First-principles data

Crystal, Space group, System, Method, Remark, Result
SiH2I2(a) → SiHI2(a) + H(a) on Si-terminated NiSi2(111) predosed to a coverage of 8.7 Cl atoms/nm², -, 1.15 nm² cell, r2SCAN+rVV10//rev-vdW-DF2, not checked against measurements; the surface itself rearranges; an adsorbed state may be short-lived, "reaction energy E_rxn, non-interacting separate adsorbates 1.12 eV"
"Bi-doped GaN (P63mc, 1.39% of N sites substituted, 6.1×10²⁰ cm⁻³)", -, "periodic array of neutral dopants, at the undoped r2SCAN lattice, no spin-orbit coupling", TASK on r2SCAN geometries, not checked against measurements, Ev(doped) − Ev(undoped) for the lowest sublevel of the split edge -0.080 eV; weight of the lowest split VBM level in the spectral function 82 %; energy shift upon doping of the second-lowest component of the split valence band maximum 1.018 eV; spectral weight of the second-lowest sublevel of the split valence band edge 10 %
reaction AlCpCl* → Al(Cp)* + Cl* on Al/Cu-terminated η2-CuAl(001) (axes b < c < a), -, -, RPBE//rev-vdW-DF2, -, "ETS − EIS, with the adsorbed reactant as initial state 0.20 eV"
monoclinic HfO2, -, "Sc_{Hf} center, charge +1, spin 1, about C1 symmetry, nucleus: Hf with 7 O at 2.04 to 2.24 Å, 2.16 Å from the atom with the most spin", r2SCAN on HSE06 geometries, "a lower, rearranged state exists; the isotropic part lacks core polarization", ¹⁷⁷Hf isotropic hyperfine parameter a_iso -8.82 MHz; axial part (A∥ − A_iso)/2 of the ¹⁷⁷Hf hyperfine tensor -0.32 MHz
corundum (Al2O3), -, "C_{O}-La_{Al} associate, charge +1, spin 1/2, about C1 symmetry, nucleus: Al with 6 O at 1.83 to 2.03 Å, 2.53 Å from the atom with the most spin", r2SCAN on HSE06 geometries, this charge is never the stable one, atomic spin population (Voronoi partitioning) 0.005 electrons
single Au atom adsorbed on the Mo(110) surface at a biaxial tensile strain of 1.5%, -, -, RPBE, the same calculation in r2SCAN+rVV10 missed its lab check on metal adatoms, energy of adsorption from the free atom (negative for stable adsorption) -3.169 eV
amorphous indium-gallium oxide (1:1 In:Ga), -, "O atom (bonded to 3 In and 1 Ga; 3.91 Å from the defect) at an O vacancy holding two H (charge +2; as one H on metal and a hydroxyl; the missing O was bonded to 2 In and 2 Ga; nearest metals Ga at 2.0 Å, In at 2.3 Å, Ga at 2.3 Å, In at 3.0 Å and In at 3.3 Å)", HSE06 on r2SCAN geometries, such values missed their lab check; a learned potential made the glass, ¹⁷O quadrupole coupling constant (C_Q) -2.66 MHz
B4 OZn, -, "F_{O}-V_{Zn} associate, net spin 1 μB at charge 0 and 0 μB at charge -1", hybrid DFT (HSE06), such energies were too low in their lab check, "vertical emission energy for radiative electron capture at charge state 0 0.92 eV; vertical optical transition energy for electron ionization at q = -1 2.32 eV; vertical PL energy, valence band hole captured by the defect at q = -1 0.22 eV; vertical photoionization energy for hole emission from charge state 0 1.63 eV"
amorphous In2O3, -, "O atom (bonded to 4 In; 2.61 Å from the defect) at an O vacancy with one H 3.3 Å away (charge -1; as H on metal; the missing O was bonded to 3 In; the metals nearest to the vacant site are In at 1.4 Å, In at 1.9 Å, In at 2.3 Å, In at 3.1 Å and In at 3.8 Å)", HSE06 on r2SCAN geometries, "such values missed their lab check; a learned potential made the glass; metals trap two of the electrons, and in HSE06 such forms are almost never as stable as charge +1; the sign means little, as η is near 1", ¹⁷O quadrupole coupling constant (C_Q) -2.22 MHz
the gas-phase reaction [Cd(OEt)2]2 → 2 Cd(OEt)2, -, -, a collision-limit estimate on PBE0-D3(BJ), not checked against measurements, common logarithm of an upper bound on the high-pressure-limit rate constant in s⁻¹ at 200 °C 2.8
InGaZnO4, P2/m, "Sn on Ga's site next to Zn on Ga's site, Ga and Zn ordered in rows, charge +1, spin 1/2, about C1 symmetry, nucleus: Zn with 4 O at 1.95 to 2.11 Å, part of the defect, 2.11 Å from the atom with the most spin", DD-PBE0 on HSE06 geometries, -, CQ(⁶⁷Zn) 21.5 MHz; atomic spin population (Voronoi partitioning) -0.003 electrons
bilayer of GaSe-type GaInS2 (S-In-Ga-S from the bottom) on SnS2 sliding from AbC AbbA to AbC BccB stacking, -, "sites lettered from the bottom, anions in capitals, strained to a common lattice", HSE06-D3(BJ) on r2SCAN+rVV10 geometries, not checked against measurements, change in electrostatic potential difference across the slab (vacuum above minus vacuum below) -2.0 mV; switchable 2D polarisation (half the magnitude of the change in vertical dipole per unit area) 0.009 pC/m
amorphous InGaZnO_x (In/Ga/Zn molar ratio 3/1/2), -, "O atom (bonded to 3 In; 3.93 Å from the defect) at interstitial H (charge -1; as H on metal; nearest metals Zn at 1.7 Å, In at 1.9 Å, In at 2.2 Å, In at 2.8 Å and In at 3.2 Å)", DFT (r2SCAN), such values missed their lab check; a learned potential made the glass; usually not the lowest form at this charge, ¹⁷O quadrupole coupling constant (C_Q) 4.40 MHz; asymmetry ηQ of the quadrupole coupling tensor 0.31
SiH2CH3 on Si-terminated Mo3Si(110) with a preadsorbed N(CH3)2 density of 3.7 × 10¹⁴ cm⁻², -, 1.35 nm² cell, rev-vdW-DF2, "the layer rearranges into a higher form than its reference, and a lower one may exist; the search may have missed a lower arrangement of the layer", Bader charge on the adsorbate (net) -0.31 e; work function shift upon adsorption 0.17 eV; largest harmonic frequency of the adsorbed species 3033 1/cm
C diffusing along the Ir(111)/TiN(111) CSL interface (Ti termination), -, "matched at 16:13 surface cells, rotated by 13.9°, TiN strained by 0.8% and 0.8%", DFT (r2SCAN), this method missed its lab check; an idealized interface, interstitial carbon energy relative to the most stable carbon state there 0.00 eV
N on O's site in amorphous In-Ga oxide (In:Ga = 1:5), -, "at an O site originally bonded to Ga at 1.84 Å, Ga at 1.91 Å, Ga at 1.95 Å", DFT (r2SCAN), "a learned potential made the glass; not checked against measurements, and a related check on crystals missed; a single hole may be bound too weakly; one site in one model", (1+/0) thermodynamic transition level below the conduction band edge 1.36 eV; (0/1-) thermodynamic transition level below the conduction band edge 1.01 eV; (1+/0) thermodynamic transition level above the valence band edge 0.59 eV; (0/1-) thermodynamic transition level above the valence band edge 0.94 eV
V_O near the SiO2/Al0.25Ga0.75N interface on the polar faces of Al0.25Ga0.75N, -, "1.1 Å into the amorphous SiO2 from interface 2, the N face, (000-1), of Al0.25Ga0.75N against SiO2, total charge 0, reaction: Si-Si + H2 → Si-H + H-Si", RPBE + transition-state theory with a kT/h prefactor, one path at one site in one model; not checked against measurements, "common logarithm of the forward rate coefficient in s⁻¹, with zero-point correction, at 125 °C -19.3; common logarithm of the forward rate coefficient in s⁻¹, with zero-point correction, at 400 °C -5.9; log10 of the backward rate constant in s⁻¹, including ZPE correction, at 125 °C -5.5; log10 of the backward rate constant in s⁻¹, including ZPE correction, at 400 °C 2.3"
adsorbate-free Pt (111) facet, -, "N atom (in NH2; bonded to 2 H, and to 2 Pt of the surface) of the adsorbed product of the step NH3 → NH2* + H* (NH3 dissociates at a bond to H), coverage 0.94 per nm²", r2SCAN ΔSCF on r2SCAN+rVV10 geometries, not checked against measurements; the program warned about the relaxation's electronic state; the product may have lower forms, "EB(N 1s) + Φ(adsorbate-free surface) − EB(N 1s of N bonded to 3 H in gas-phase NH3) -1.41 eV; N 1s binding-energy shift excluding final-state relaxation, with the pre-adsorption surface work function added (reference: N bonded to 3 H in gas-phase NH3) 3.55 eV; final-state (FS) term of the N 1s CLS (ref. N bound to 3 H in NH3 gas, adsorbate-free surface WF added) -4.96 eV"
Si2Ti, "P6222, hexagonal", "C40 structure, in shear on (0001) along [-12-10], other stresses relaxed", DFT (r2SCAN), -, separation of the neighboring silicon atoms pulled apart most when sheared to 0% strain 2.552 Å; separation of the neighboring silicon atoms pulled apart most when sheared to 1.4% strain 2.552 Å; separation of the neighboring silicon atoms pulled apart most when sheared to 3.5% strain 2.555 Å; separation of the neighboring silicon atoms pulled apart most when sheared to 7% strain 2.562 Å; separation of the neighboring silicon atoms pulled apart most when sheared to 10.5% strain 2.575 Å; separation of the neighboring silicon atoms pulled apart most when sheared to 14% strain 2.595 Å
gaseous GaCl3(OMe2), -, name: trichloro(dimethyl ether)gallium, binary-encounter-Bethe (BEB) theory on G0W0 levels//ωB97X-D3(BJ), not checked against measurements, electron-impact total ionization cross section (TICS) at 12 eV 0.264 Å²; electron-impact total ionization cross section (TICS) at 15 eV 2.60 Å²; electron-impact total ionization cross section (TICS) at 20 eV 7.14 Å²; electron-impact total ionization cross section (TICS) at 30 eV 13.6 Å²; electron-impact total ionization cross section (TICS) at 50 eV 18.9 Å²; electron-impact total ionization cross section (TICS) at 70 eV 20.0 Å²
SiH2Br2 on the Sc/Si-terminated ScSi(010) surface (c < a < b setting), -, -, r2SCAN+rVV10//rev-vdW-DF2, "the same calculation in rev-vdW-DF2 missed its lab check on binding energies; an adsorbate has partly split; some starts fell apart, so it may be short-lived", harmonic Gibbs free energy of adsorption at 10 Pa and 200 °C -2.03 eV; harmonic Gibbs free energy of adsorption at 10 Pa and 300 °C -1.79 eV; harmonic Gibbs free energy of adsorption at 10 Pa and 400 °C -1.55 eV
Rh(CH2CHCH2)3* → Rh(CH2CHCH2)2(CH2CHCH)* + H* on Rh(111) precovered with 5.1 H/nm², -, 1.57 nm² cell, harmonic transition-state theory on RPBE//rev-vdW-DF2, "the barrier may be far too high, as the path may not begin at the reactant's lowest pose; the barrier may be too low, as DFT didn't follow the whole path; may be too fast, as any rise to the separated fragments isn't counted; the reactant is unbound in this method, so this means little", log10 k_fwd (s⁻¹) at 200 °C 9.7; log10 k_fwd (s⁻¹) at 300 °C 10.4; log10 k_fwd (s⁻¹) at 400 °C 10.9
amorphous Si40O70 cell representing SiOₓ at x = 1.75, -, "reaction Si-O + H2 → Si-H + H-O of one molecule with one Si-O bond, at one 1.63 Å bond picked as typical, with the attacked Si bonded to 3 O and 1 Si, and the leaving O to 2 Si at an angle of 144° to the bond", r2SCAN+rVV10, not checked against measurements; the glass is a bond-switching model, energy of the molecular precursor state relative to the gas-phase molecule plus the empty glass -0.14 eV
Zr(NEtMe)4 adsorbed on bare Al(111), -, "coverage 0.69 per nm², intact", r2SCAN+rVV10, -, length of the shortest adsorbate-to-surface Zr-Al bond 3.19 Å; length of the shortest adsorbate-to-surface N-Al bond 1.99 Å; largest Zr-N bond length change upon adsorption 0.337 Å; largest C-N bond length change upon adsorption 0.040 Å; largest C-H bond length change upon adsorption -0.012 Å
aqueous [Hf(C7H3NO4)(OH)2(H2O)2], -, "pentagonal bipyramidal, singlet, ligand bound by 2 carboxyl O and 1 ring N; ligand, in any protonation state: dipicolinate", B3LYP-D4/C-PCM with no outer waters, -, shortest hafnium–carboxyl oxygen bond length 2.191 Å; maximum Hf–O(carboxyl) bond distance 2.227 Å; hafnium–ring nitrogen bond length 2.338 Å; minimum Hf–OH bond distance 1.988 Å; longest Hf–O(hydroxo) distance 2.041 Å; Hf–O(water) bond distance 2.290 Å
"free-standing Hf0.5Zr0.5O2 slab (parent phase: tetragonal P42/nmc, orientation: (100), cation layers: 7)", -, "indexed on a 3.6 × 3.6 × 5.2 Å cell, Hf and Zr in alternate planes, bare", r2SCAN+rVV10, this method missed its lab check; it may have no barrier to the lower form; only metastable, "cation interlayer relaxation Δd_1,2 vs. bulk (counted from the surface inward, top and bottom averaged) -15.5 %; cation interlayer relaxation Δd_2,3 vs. bulk (counted from the surface inward, top and bottom averaged) 8.7 %; cation interlayer relaxation Δd_3,4 vs. bulk (counted from the surface inward, top and bottom averaged) -0.7 %"
O2Ti, "I41/amd, tetragonal", "cleavage fracture on (110) planes, anatase structure, cut between atomic planes 1.34 Å apart, with Ti and O outermost on both sides", DFT (r2SCAN), -, areal density of broken bonds 15.6 per nm²; P-wave modulus perpendicular to the plane 325 GPa
"reactant-side complex (gas-phase ligand exchange, NiHCl + SiH4 → NiH2 + SiH3Cl)", -, triplet, PW6B95-D3(BJ)//ωB97X-D3(BJ), not checked against measurements, relative enthalpy at 298 K (vs. separated reactants) -33.1 kJ/mol
"(001)-(2×1) surface of Ge, clean away from the reaction site", -, "reaction SnH3* → SnH2* + H* (decomposition of an adsorbed fragment; the group's H moves to a surface Ge atom that is bonded to its site, and its Sn atom bonds to a surface Ge atom that is bonded to its site) at neighbouring atoms of two dimers in one row (Ge-SnH3 and Ge-H), 2.56 nm² cell", HSE06-D3(BJ)//r2SCAN+rVV10, not checked against measurements, reaction energy into the product at the optimal site identified -0.55 eV
gaseous Rh(C5Me5)(C2H4), -, name: (ethylene)(pentamethylcyclopentadienyl)rhodium, binary-encounter-Bethe (BEB) theory on G0W0 levels//ωB97X-D3(BJ), not checked against measurements, total electron ionization (EI) cross-section maximum 41.7 Å²; electron energy at which the ionization cross section peaks 70 eV
amorphous In-Ga-Zn oxide (In:Ga:Zn = 1:1:4), -, "O atom (bonded to 1 In and 2 Zn; to 2 In and 2 Zn without the defect; 3.29 Å from the defect) at interstitial H (charge -1; as a hydroxyl; nearest metals Zn at 2.4 Å, Ga at 2.6 Å, Zn at 2.6 Å, Ga at 2.7 Å and Zn at 2.8 Å)", DFT (r2SCAN), "not checked against measurements; a learned potential made the glass; the structure isn't a minimum in HSE06; it may ionize in a larger cell; metals trap two of the electrons, and in HSE06 such forms are almost never as stable as charge +1; includes a lasting rearrangement of the glass; without the cell's charged background, about 0.2 eV higher per unit of positive charge; with the core hole its sign may differ", "O 1s binding energy shift in the initial-state approximation, relative to the O mean in the pristine film -0.03 eV; initial-state ΔBE(O 1s) vs. the same atom without the defect 0.32 eV"
AlRu, "Pm-3m, cubic", "chemical (antisite) disorder, long-range order parameter 0.00, where 1 is ordered and 0 random, begun with parallel moments", DFT (PBEsol), "a cell changed shape, which a film might not allow; it may no longer have this structure; relaxed without spin", minimum Al–Al nearest-neighbor distance 2.47 Å; shortest Al–Ru distance 2.38 Å; minimum Ru–Ru nearest-neighbor distance 2.48 Å